Calculated properties

Within TPSS, elemental iron (Fe) (space group Im3̄m) (initial space group Fmmm, No. 69) (remark: doubtful: it includes the strain energy of another functional's geometry) is found to have an energy relative to the bcc structure of -4.04 meV/atom.
HfNbV2O8 (space group C2/m) (spins ferromagnetic) was studied in DFT (PBEsol), where its calculated band gap equals 0.00 eV.
Within DFT (PBE), a sheet of germanium(IV) oxide (GeO₂) is found to have a mean distance to the nearest neighbour of 1.803 Å, a height between the outermost atoms of 1.982 Å, a lattice constant a of 3.012 Å and a mean distance from the O site to its 2 nearest neighbours of 1.803 Å.
Within r2SCAN+D4, NaCl-type thulium monoarsenide is found to have a magnetic moment of 0.89 μB per atom.
Within SevenNet-l3i5 (machine-learned potential), NaYPd10 (space group P6/mmm) (+0.8% uniaxial strain along [0001]) is found to have a volume of 18.4 Å³ per atom.
W2AuAl5 (space group P4/mmm) (at 15 GPa) was studied in DFT-LDA, where its density of states within about 0.2 eV of the Fermi level equals 0.203 states/eV per atom.
MnFe (space group P4/nmm) (ε_biax = +0.75% in the (001) plane) was studied in MEAM (force field), where its volume equals 12.1 Å³ per atom.
ScAlB₂N₄ (space group R3m) (using the GaAlB₂N₄ cell parameters) was studied in DFT (PBEsol), where its mean distance to the nearest neighbour equals 1.645 Å and its mean distance from the Sc site to its 4 nearest neighbours equals 1.947 Å.
Within DFT (PBE), Sc₈P₃I₃ (space group C2/m) is found to have a formation energy of -0.83 eV per atom.
ZrPtS4 (space group P2/m) (-4.5% uniaxial strain along [010], other dimensions held) was studied in DFT-LDA, where its calculated band gap equals 0.47 eV.
Within PET-OMat-S (machine-learned potential), Mn₃SnN (space group R3̄m) (P = 16 GPa) (remark: doubtful) is found to have a volume of 10.8 Å³ per atom.
elemental selenium (Se) (space group C2/m) (P = 6 GPa) was studied in r2SCAN+D3(BJ) (remark: doubtful), where its density of states within about 0.2 eV of the Fermi level equals 0.094 states/eV per atom.